- amorphous SiO2 surface with 4.1 fluorine atoms per square nanometer, etch step (*O)2SiF2 + H(g) → (*O)SiHF2 + *O• (H• breaking the Si-O back bond, from the Si side), at a site with one Si that starts bonded to F at 1.56, F at 1.58, O at 1.60 and O at 1.61 Å, whose 1.60 Å bond breaks, 1.45 nm² cell: transition-state theory on rev-vdW-DF2//r2SCAN+rVV10 (remark: r2SCAN+rVV10 missed its lab check on barriers; a lower path may exist; one patch of a glass that a learned potential made; one site of one small amorphous model; semilocal DFT tends to lower or remove radicals' barriers; the surface is metastable, as it has a lower form) log10 of the rate of crossing the barrier in s⁻¹ (from the gas at 1 Torr, per free site, 25 °C) -29.0, log10 of the rate of crossing the barrier in s⁻¹ (from the gas at 1 Torr, per free site, 250 °C) -14.2, log10 of the rate of crossing the barrier in s⁻¹ (from the gas at 1 Torr, per free site, 600 °C) -6.4
- H-terminated Si(111) (one H per surface Si atom), etch step (*Si)GeH(OH)2 + HCl(g) → *SiH + GeHCl(OH)2(g) (HCl breaking the last Ge-Si back bond), 1.15 nm² cell: transition-state theory on r2SCAN+rVV10 (remark: this method missed its lab check on barriers) log10 of the rate of crossing the barrier in s⁻¹ (from the gas at 1 Torr, per free site, 25 °C) -16.8, log10 of the rate of crossing the barrier in s⁻¹ (from the gas at 1 Torr, per free site, 250 °C) -8.7, log10 of the rate of crossing the barrier in s⁻¹ (from the gas at 1 Torr, per free site, 600 °C) -4.2, log10 of the rate constant of crossing the barrier in s⁻¹ (from the adsorbed state, 25 °C) -13.1, log10 of the rate constant of crossing the barrier in s⁻¹ (from the adsorbed state, 250 °C) -2.2, log10 of the rate constant of crossing the barrier in s⁻¹ (from the adsorbed state, 600 °C) 3.5
- otherwise hydrogen-covered silicon (110) surface, reaction SiH2Cl2(g) → SiH2Cl* + Cl* (dissociative adsorption) at two bonded surface atoms (bare Ge and bare Ge), 1.25 nm² cell: transition-state theory on HSE06-D3(BJ)//r2SCAN+rVV10 (remark: r2SCAN+rVV10 missed its lab check on barriers) log10 of the rate of crossing the barrier in s⁻¹ (from the gas at 1 Torr, per free site, 400 °C) 1.3, log10 of the rate of crossing the barrier in s⁻¹ (from the gas at 1 Torr, per free site, 600 °C) 1.3, log10 of the rate of crossing the barrier in s⁻¹ (from the gas at 1 Torr, per free site, 800 °C) 1.3, log10 of the rate of crossing the barrier in s⁻¹ (from the gas at 1 Torr, per free site, 1000 °C) 1.4, log10 of the rate constant of crossing the barrier in s⁻¹ (from the adsorbed state, 400 °C) 8.8, log10 of the rate constant of crossing the barrier in s⁻¹ (from the adsorbed state, 600 °C) 9.4
- otherwise H-covered Ge(001)-2×1, reaction H2O(g) → OH* + H* (dissociative adsorption) at the two atoms of one dimer (bare Ge and bare Ge), 2.56 nm² cell: transition-state theory on RPBE//r2SCAN+rVV10 (remark: r2SCAN+rVV10 missed its lab check on barriers) log10 of the rate of crossing the barrier in s⁻¹ (from the gas at 1 Torr, per free site, 300 °C) -2.7, log10 of the rate of crossing the barrier in s⁻¹ (from the gas at 1 Torr, per free site, 400 °C) -2.0, log10 of the rate of crossing the barrier in s⁻¹ (from the gas at 1 Torr, per free site, 500 °C) -1.4
- H-covered 4H-SiC(0001) with bilayer steps, reaction Al(CH3)3(g) + H* → Al(CH3)2* + CH4(g) (exchange with a surface group; the two bonds swap partners) at a surface C atom at a step's edge, 2.62 nm² cell: transition-state theory on RPBE//r2SCAN+rVV10 (remark: not checked against measurements) log10 of the rate of crossing the barrier in s⁻¹ (from the gas at 1 Torr, per free site, 1100 °C) -7.2, log10 of the rate of crossing the barrier in s⁻¹ (from the gas at 1 Torr, per free site, 1350 °C) -5.9, log10 of the rate of crossing the barrier in s⁻¹ (from the gas at 1 Torr, per free site, 1600 °C) -4.9
- β-Si3N4(0001) with 6.0 NH2 and 6.0 NH per nm², etch step (*N)2(*NH)Si(OCH3) + H2O(g) → (*N)2Si(OCH3)(OH)···*NH2 (H2O adding across the Si-N back bond (to *NH)), 1.50 nm² cell: transition-state theory on HSE06-D3(BJ)//r2SCAN+rVV10 with a ωB97M-V cluster correction (remark: r2SCAN+rVV10 missed its lab check on barriers) log10 of the rate of crossing the barrier in s⁻¹ (from the gas at 1 Torr, per free site, 25 °C) -24.7, log10 of the rate of crossing the barrier in s⁻¹ (from the gas at 1 Torr, per free site, 250 °C) -13.5, log10 of the rate of crossing the barrier in s⁻¹ (from the gas at 1 Torr, per free site, 600 °C) -7.4, log10 of the rate constant of crossing the barrier in s⁻¹ (from the adsorbed state, 25 °C) -21.5, log10 of the rate constant of crossing the barrier in s⁻¹ (from the adsorbed state, 250 °C) -7.4, log10 of the rate constant of crossing the barrier in s⁻¹ (from the adsorbed state, 600 °C) 0.1
- W(110), with half a layer of O in threefold hollows (2×1), etch step *W + *OH + HCl(g) → *W-Cl + H2O(g) (HCl turning OH into H2O; once the site has reacted with 1 HCl), 1.13 nm² cell: transition-state theory on RPBE//r2SCAN+rVV10 (remark: not checked against measurements; a lower path may exist) log10 of the rate of crossing the barrier in s⁻¹ (from the gas at 1 Torr, per free site, 25 °C) -2.5, log10 of the rate of crossing the barrier in s⁻¹ (from the gas at 1 Torr, per free site, 250 °C) -0.3, log10 of the rate of crossing the barrier in s⁻¹ (from the gas at 1 Torr, per free site, 600 °C) 1.0
- bare α-Al2O3(0001), etch step NF3(g) → F (on 1 Al) + NF2 (on 1 O) (NF3 breaking its N-F bond), 1.37 nm² cell: transition-state theory on rev-vdW-DF2//r2SCAN+rVV10 (remark: not checked against measurements; a lower path may exist) log10 of the rate of crossing the barrier in s⁻¹ (from the gas at 1 Torr, per free site, 25 °C) 3.9, log10 of the rate of crossing the barrier in s⁻¹ (from the gas at 1 Torr, per free site, 250 °C) 3.2, log10 of the rate of crossing the barrier in s⁻¹ (from the gas at 1 Torr, per free site, 600 °C) 3.0, log10 of the rate constant of crossing the barrier in s⁻¹ (from the adsorbed state, 25 °C) 8.5, log10 of the rate constant of crossing the barrier in s⁻¹ (from the adsorbed state, 250 °C) 10.6, log10 of the rate constant of crossing the barrier in s⁻¹ (from the adsorbed state, 600 °C) 11.7